| formula | symmetry | case | functional | remark | principal ¹H hyperfine value (smallest in size) [MHz] | principal ¹H hyperfine value (middle in size) [MHz] | principal ¹H hyperfine value (largest in size) [MHz] |
|---|---|---|---|---|---|---|---|
| zinc-blende GaP | F-43m | Mg on Ga's site next to interstitial H, charge -1, spin 1/2, about Cs symmetry, nucleus: H with 1 P at 1.55 Å and 1 Mg at 2.13 Å, part of the defect, 3.99 Å from the atom with the most spin | hybrid DFT (HSE06) | this charge is never the stable one | 394 | 395 | 397 |